Computed values

LDA predicts that rhombohedral CNZr2 (R-3m, rhombohedral) has a DOS within ~0.2 eV of E_F of 0.252 states/eV per atom and a mean magnitude of the group velocity on the Fermi surface of 8.250 10⁵ m/s. vdW-DF-cx predicts that trigonal Ga2O5Sn2 (P-3m1, trigonal) (with the lattice vectors of Ge2Ga2O5) (remark: doubtful) has a DOS within ~0.2 eV of E_F of 0.135 states/eV per atom. PBEsol predicts that tetragonal IO2SbTh2 (P4mm, tetragonal) (with the lattice vectors of Th2AsO2I) has a DOS within ~0.2 eV of E_F of 0.094 states/eV per atom, a Hill-averaged shear modulus G_H of 56.32 GPa, a Young's modulus E in the Hill approximation of 137.5 GPa, an elastic tensor component C11 of 173.1 GPa, an elastic tensor component C12 of 71.66 GPa and an elastic tensor component C13 of 58.72 GPa. RPBE+SOC predicts that NiFe (Pm-3m) has a DOS within ~0.2 eV of E_F of 1.570 states/eV per atom, a mean magnitude of the group velocity on the Fermi surface of 2.043 10⁵ m/s and a maximum local spin moment of 2.828 Bohr magnetons. Experimentally, Fe0.5Ni0.5 (alloy, Fm-3m) has an ordered moment of 2.54 μB (single crystal, for Fe, 300 K, disordered, neutron scattering). LDA predicts that hexagonal B2Ir3Nd (P6/mmm, hexagonal) (uniaxial strain ε = -1.2% along [11-20]) has a DOS within ~0.2 eV of E_F of 1.949 states/eV per atom, a DOS spin polarization near E_F of 90.14 % and a maximum local spin moment of 3.243 Bohr magnetons. PBEsol predicts that tetragonal CuLa2S4 (I4/mmm, tetragonal) has a DOS within ~0.2 eV of E_F of 0.189 states/eV per atom. PW91 gives orthorhombic CuPt3 (Pmmm, orthorhombic) (at p = 10 GPa) a DOS within ~0.2 eV of E_F of 1.334 states/eV per atom. PBE gives hexagonal N2TaW (P-6m2, hexagonal) a DOS within ~0.2 eV of E_F of 0.403 states/eV per atom and a mean magnitude of the group velocity on the Fermi surface of 5.755 10⁵ m/s. r²SCAN gives Nb2CN (P4/mmm) (+0.5% biaxial strain in the (001) plane) a DOS within ~0.2 eV of E_F of 0.430 states/eV per atom, a mean magnitude of the group velocity on the Fermi surface of 8.125 10⁵ m/s, an E(ε) − E(0) of 1.141 meV/atom and a half-trace of the in-plane stress tensor (compression negative) of 3.387 GPa. LDA predicts that cubic In (Fm-3m, cubic) has a DOS within ~0.2 eV of E_F of 0.457 states/eV per atom, an elastic tensor component C11 of 44.61 GPa, an elastic tensor component C12 of 48.89 GPa and an elastic tensor component C44 of 8.40 GPa. r²SCAN predicts that B2 AlCo has a DOS within ~0.2 eV of E_F of 0.355 states/eV per atom, a mean magnitude of the group velocity on the Fermi surface of 3.293 10⁵ m/s, a Hill-averaged shear modulus G_H of 134.0 GPa, a Young's modulus E in the Hill approximation of 328.5 GPa, an elastic tensor component C11 of 332.7 GPa and an elastic tensor component C12 of 132.7 GPa. When it is measured, the Young's modulus is 300 GPa. PBE predicts that RhPt2Pd2Au3 (P2/m) (-3% biaxial strain in the (001) plane, other dimensions held) (remark: doubtful) has a DOS within ~0.2 eV of E_F of 1.221 states/eV per atom and a maximum local spin moment of 0.000 Bohr magnetons. PBE predicts that rhombohedral N2NbZr (R-3m, rhombohedral) has a DOS within ~0.2 eV of E_F of 0.374 states/eV per atom and a mean magnitude of the group velocity on the Fermi surface of 8.137 10⁵ m/s. PBEsol gives rhombohedral Bi2FeO6Ru (R3, rhombohedral) ([1-100]–[0001] shear strain: +4.5%) a DOS within ~0.2 eV of E_F of 0.692 states/eV per atom, a DOS spin polarization near E_F of 13.15 %, a maximum local spin moment of 3.577 Bohr magnetons, an E(ε) − E(0) of 3.474 meV/atom and a tangential stress of 1.978 GPa. LDA predicts that trigonal CN3Nb4 (P-3m1, trigonal) ((11-20) biaxial strain, ε_∥ = -2.4%, ε_⊥ = 0) has a DOS within ~0.2 eV of E_F of 0.287 states/eV per atom. r²SCAN gives a 2D form of Br2CrMnS2 (with the lattice vectors of CoCrS2Br2) a DOS within ~0.2 eV of E_F of 0.252 states/eV per atom, a DOS spin polarization near E_F of 100 % and a maximum local spin moment of 3.593 Bohr magnetons. LDA (VWN) gives A15 SiV3 a DOS within ~0.2 eV of E_F of 1.536 states/eV per atom. PBE predicts that monoclinic B4Fe3Ni (Cm, monoclinic) has a DOS within ~0.2 eV of E_F of 0.626 states/eV per atom, a DOS spin polarization near E_F of -20.68 % and a maximum local spin moment of 1.084 Bohr magnetons. PBEsol gives orthorhombic CrN2W (Pmm2, orthorhombic) a DOS within ~0.2 eV of E_F of 0.611 states/eV per atom and a mean magnitude of the group velocity on the Fermi surface of 3.429 10⁵ m/s. PBEsol predicts that monoclinic Ge2HfSi2Ta (C2, monoclinic) has a DOS within ~0.2 eV of E_F of 0.259 states/eV per atom. PBEsol gives tetragonal AsBaPPd2 (P4/mmm, tetragonal) (remark: doubtful) a DOS within ~0.2 eV of E_F of 0.429 states/eV per atom. PBE predicts that TiTaSi4 (F222) has a DOS within ~0.2 eV of E_F of 0.264 states/eV per atom. BLYP gives FeCoPtRh (Pmmm) (on the lattice of FeCoPtNi) a DOS within ~0.2 eV of E_F of 1.104 states/eV per atom, a mean magnitude of the group velocity on the Fermi surface of 3.140 10⁵ m/s, a DOS spin polarization near E_F of 17.95 % and a maximum local spin moment of 2.654 Bohr magnetons. PBEsol gives Y2Ni3AsCl (R3m) (on the lattice of Y2Ni3PCl) a DOS within ~0.2 eV of E_F of 0.525 states/eV per atom. PBE gives ZrNbCN (R3m) a DOS within ~0.2 eV of E_F of 0.347 states/eV per atom and a mean magnitude of the group velocity on the Fermi surface of 6.437 10⁵ m/s. r²SCAN gives TiPdSi2 (Pmc21) (-1.2% uniaxial strain along [001]) a DOS within ~0.2 eV of E_F of 0.380 states/eV per atom, an E(ε) − E(0) of 0.538 meV/atom and a tension-positive uniaxial stress of -1.074 GPa. PBEsol gives tetragonal BCaNi6Zr (P4mm, tetragonal) (with the lattice vectors of CaZrPt6B) a DOS within ~0.2 eV of E_F of 0.493 states/eV per atom. PBE gives FeWSn2 (P21) (+1.6% biaxial strain in the (010) plane) a DOS within ~0.2 eV of E_F of 0.775 states/eV per atom, a DOS spin polarization near E_F of -45.48 %, a maximum local spin moment of 2.204 Bohr magnetons, an E(ε) − E(0) of 5.312 meV/atom and a half-trace of the in-plane stress tensor (compression negative) of 2.839 GPa. r²SCAN predicts that rhombohedral CoMn3Si4 (R3, rhombohedral) (uniaxial strain ε = -3% along [0001]) has a DOS within ~0.2 eV of E_F of 0.439 states/eV per atom, a DOS spin polarization near E_F of -48.97 % and a maximum local spin moment of 2.305 Bohr magnetons. TPSS gives trigonal Co2Si6Zr (P-3m1, trigonal) ((11-20) biaxial strain, ε_∥ = +2%, ε_⊥ = 0) a DOS within ~0.2 eV of E_F of 0.307 states/eV per atom. revTPSS predicts that tetragonal Al2CuRh (P4mm, tetragonal) has a DOS within ~0.2 eV of E_F of 0.408 states/eV per atom and a mean magnitude of the group velocity on the Fermi surface of 4.917 10⁵ m/s. PBE predicts that cubic Cu4MgSn (F-43m, cubic) (uniaxial strain ε = -0.75% along [110]) (remark: doubtful) has a DOS within ~0.2 eV of E_F of 0.150 states/eV per atom.